{"formula": "HfO2", "sg": "Pca21", "case": "Ta on Hf's site next to interstitial H, in its lowest form at each charge", "xc": "DFT-r2SCAN", "remark": "the supercell may bias an open shell's anisotropy; not checked against measurements", "lowest principal value of the elastic dipole (positive if it expands the crystal) (charge -1, Fermi level at the valence band top) [eV]": -1.4, "middle principal value of the elastic dipole (positive if it expands the crystal) (charge -1, Fermi level at the valence band top) [eV]": 0.3, "highest principal value of the elastic dipole (positive if it expands the crystal) (charge -1, Fermi level at the valence band top) [eV]": 11.8}